At the DFT-PBE level, I incorporated on the S sublattice in La₄Se₃S in #221 (substitution level 1/4) shows a lattice parameter a of 6.092 Å, a mean distance between the dopant and its 6 nearest neighbours of 3.273 Å and a change in cell volume per atom of 1.836 %.
According to DFT-r2SCAN, the (101̄0) surface plane of hcp iridium (11.8 Å thick layer) has an average nearest-neighbour interatomic distance of 2.672 Å, a slab thickness between the outermost nuclei of 9.956 Å and a minimum distance between any two atoms of 2.641 Å.